{"compound": "SnS₂/Al₂Se₃ heterobilayer with polar α-In₂Se₃-type Al₂Se₃", "system": "1×1 on 1×1 supercell, polar layer strained to match, on reversing its polarization from pointing away from SnS₂ to pointing toward it", "method": "HSE06-D3(BJ) on r2SCAN+rVV10 geometries", "remark": "not checked against measurements; rough, as the gap is nearly or fully closed", "change in energy [meV/Å²]": 0.95, "change in the electrostatic potential step (vacuum above minus below) [V]": 4.006}
{"compound": "tetragonal ZrO₂", "system": "Zr-site Al (Al(Zr))", "method": "r2SCAN with HSE06 band edges", "remark": "the host's gap may be too narrow; the carriers probably lie mostly on the host's atoms; this method missed its lab check", "transition level above valence band (+3/+1) [eV]": 1.41, "transition level below conduction band (+3/+1) [eV]": 4.30}
{"compound": "amorphous In-Zn oxide (In:Zn = 1:2)", "system": "In atom (with a share of the trapped electrons; neighbours O at 2.14, 2.22, 2.24 and 2.46 Å; nearest metal Zn at 2.69 Å; 2.37 Å from the defect) at an O vacancy (charge 0; the missing O was bonded to 1 In and 3 Zn; nearest metals Zn at 1.7 Å, In at 2.4 Å, Zn at 2.4 Å, Zn at 2.7 Å and Zn at 3.0 Å)", "method": "LAK on r2SCAN geometries", "remark": "such values missed their lab check, which had only other elements; a learned potential made the glass", "quadrupole coupling C_Q of ¹¹⁵In [MHz]": -332, "field-gradient asymmetry η": 0.29}
{"compound": "clean strained Si(001)-(2×1), ε_∥ = +3.0%", "system": "neutral Ga atom on Si's site, slab model with a 2.51 nm² lateral cell", "method": "r2SCAN+rVV10", "remark": "this method missed its lab check; a bare dimer is flat rather than buckled in some state; a structure isn't fully relaxed; on this stretched face a flat dimer may be lower; the reference has a trapped carrier, so it depends on that one's depth", "segregation energy from the ninth atomic layer to the top atomic layer (negative if favourable) [eV]": -1.24, "segregation energy from the ninth atomic layer to the third atomic layer (between the dimer rows) (negative if favourable) [eV]": -0.55, "segregation energy from the ninth atomic layer to the fourth atomic layer (between the dimer rows) (negative if favourable) [eV]": -0.38, "segregation energy from the ninth atomic layer to the sixth atomic layer (negative if favourable) [eV]": -0.15}
{"compound": "Ni atom dissolved interstitially in amorphous GeSe", "system": "total charge +2, E_F halfway between the band edges, sample mean over cells with the metal at each cell's lowest-energy site", "method": "r2SCAN+rVV10 on r2SCAN geometries", "remark": "not checked against measurements; a learned potential made the glass", "solution energy (against bulk Ni) [eV]": 0.10, "solution energy (against a free Ni atom) [eV]": -4.75}
{"compound": "dimerized Si(100)-(2×1), θ(H) = 1 ML, one H on every dimer atom", "system": "reaction Si-H* + Fe(iPr-amd)2 → Si-Fe(iPr-amd)* + HiPr-amd (ligand exchange on a hydrogen-ended surface; iPr-amd = N,N'-diisopropylacetamidinato), slab model with a 1.18 nm² lateral cell", "method": "r2SCAN+rVV10", "remark": "not checked against measurements", "overall barrier (largest rise from any state to a later one, desorption included) [eV]": 1.52}
{"compound": "wurtzite GaN", "system": "Be–Mn complex (Beᵢ–Mn(Ga)), charge +2, spin 2, about Cs symmetry, nucleus: Ga with 4 N at 1.94 to 1.98 Å, 3.22 Å from the atom with the most spin", "method": "HSE", "quadrupole coupling eQVzz/h of ⁶⁹Ga [MHz]": 8.26, "field-gradient asymmetry η": 0.23, "net spin on the atom (in its Voronoi cell) [electrons]": 0.006, "net s spin on the atom (in its PAW sphere) [electrons]": 0.004, "net p spin on the atom (in its PAW sphere) [electrons]": 0.004, "net d spin on the atom (in its PAW sphere) [electrons]": -0.001}
{"compound": "step BH₃* → BH₂* + H* on hfac-precovered Ir(111) (1.9 hfac/nm²)", "system": "1.61 nm² cell, hfac: hexafluoroacetylacetonate", "method": "RPBE//rev-vdW-DF2", "remark": "not checked against measurements", "reaction energy (each species adsorbed separately) [eV]": 0.07}